perovskite-type BaZrO3 in which cerium replaces 1 of the zirconium atoms in 8 formula units (stress-free, space group R-3, pseudocubic axes a ≤ b ≤ c, single domain at 0 K and fixed strain) was studied in r²SCAN+rVV10 with PBEsol's Born charges and ε∞ (remark: this method missed its lab check), where its smallest principal static dielectric constant εs,min equals 44.3, its median eigenvalue of the static permittivity tensor εs equals 44.3 and its largest eigenvalue of the static dielectric tensor equals 54.6.

Within LDA, rutile-type TiO2 with 1 Er and 1 Ta substituted on the Ti sublattice per 16-formula-unit cell (lowest arrangement found, stress-free, space group Cm, the ideal rutile cell's axes a ≤ b, single domain at 0 K and fixed strain) (remark: the same calculation in r2SCAN+rVV10 missed its lab check; the rutile cell can't hold a distortion that may lower it; a very soft mode makes the permittivity uncertain along one axis; functionals disagree on how polar it is; the cell is polar, so this may be a frozen ferroelectric's response; undoped rutile TiO2 comes out much too soft) is found to have a smallest principal static dielectric constant εs,min of 223, a median eigenvalue of the static permittivity tensor εs of 510 and a largest eigenvalue of the static dielectric tensor of 1310.

a perovskite (BaTiO3)_8 cell with 1 Ba missing and W occupying 1 of the Ti positions (lowest arrangement found, stress-free, space group R3m, pseudocubic axes a ≤ b ≤ c, single domain at 0 K and fixed strain) was studied in r²SCAN+rVV10 with PBEsol's Born charges and ε∞ (remark: this method missed its lab check; the cell is polar, so this may be a frozen ferroelectric's response), where its smallest principal static dielectric constant εs,min equals 100, its median eigenvalue of the static permittivity tensor εs equals 119 and its largest eigenvalue of the static dielectric tensor equals 119.

Na/Nb co-doped BaTiO3 perovskite (2 Na replacing Ba and 2 Nb replacing Ti per 8 f.u.) (one quasi-random cell, stress-free, space group Cm, pseudocubic axes a ≤ b ≤ c, single domain at 0 K and fixed strain) was studied in LDA (remark: the same calculation in r2SCAN+rVV10 missed its lab check; the cell is polar, so this may be a frozen ferroelectric's response), where its smallest principal static dielectric constant εs,min equals 45.7, its median eigenvalue of the static permittivity tensor εs equals 105 and its largest eigenvalue of the static dielectric tensor equals 186.

Within LDA, rutile TiO2 with 1 Mg for Ti and 1 W for Ti in 16 formula units (lowest arrangement found, stress-free, space group Fmm2, the ideal rutile cell's axes a ≤ b, single domain at 0 K and fixed strain) (remark: the same calculation in r2SCAN+rVV10 missed its lab check; functionals disagree over twofold along one direction; functionals disagree on how polar it is; undoped rutile TiO2 comes out much too soft) is found to have a smallest principal static dielectric constant εs,min of 177, a median eigenvalue of the static permittivity tensor εs of 182 and a largest eigenvalue of the static dielectric tensor of 251.

Within PBEsol, BaZrO3 in the perovskite structure with 1 H_i and 1 Zr-site Y per 8 f.u. (lowest arrangement found, stress-free, space group P1, pseudocubic axes a ≤ b ≤ c, single domain at 0 K and fixed strain) (remark: the same calculation in r2SCAN+rVV10 missed its lab check; the cell is polar, so this may be a frozen ferroelectric's response) is found to have a smallest principal static dielectric constant εs,min of 42.7, a median eigenvalue of the static permittivity tensor εs of 49.3 and a largest eigenvalue of the static dielectric tensor of 62.2.

Within r²SCAN+rVV10 with PBEsol's Born charges and ε∞, rutile TiO2 with 1 Ga for Ti and 1 Cl for O in 16 formula units (lowest arrangement found, stress-free, space group Cm, the ideal rutile cell's axes a ≤ b, single domain at 0 K and fixed strain) (remark: this method missed its lab check; the rutile cell can't hold a distortion that may lower it; the cell is polar, so this may be a frozen ferroelectric's response; undoped rutile TiO2 comes out much too soft) is found to have a smallest principal static dielectric constant εs,min of 45.7, a median eigenvalue of the static permittivity tensor εs of 138 and a largest eigenvalue of the static dielectric tensor of 244.